{"compound": "Ti₆SeO₅", "space_group": "P6̄2m", "system": "+2% biaxial strain in the (10-10) plane", "method": "CHGNet 0.3.0 (machine-learned potential)", "energy difference ΔE with respect to the unstrained lattice [meV/atom]": 5.365, "mean in-plane stress (negative in compression) [GPa]": 4.140}
{"compound": "delafossite CuScO₂", "space_group": "R3̄m", "system": "+1% biaxial strain in the (11-20) plane", "method": "optB88-vdW", "energy difference ΔE with respect to the unstrained lattice [meV/atom]": 1.912, "mean in-plane stress (negative in compression) [GPa]": 3.083}
{"compound": "InGaAl2P4", "space_group": "Cm", "system": "-4.5% biaxial strain in the (001) plane, other dimensions held", "method": "DFT (r2SCAN)", "energy difference ΔE with respect to the unstrained lattice [meV/atom]": 59.71, "mean in-plane stress (negative in compression) [GPa]": -10.74}
{"compound": "PtSrTeO₆", "space_group": "P312", "system": "-4.5% biaxial strain in the (0001) plane", "method": "r2SCAN+D3(BJ)", "energy difference ΔE with respect to the unstrained lattice [meV/atom]": 51.69, "mean in-plane stress (negative in compression) [GPa]": -13.28}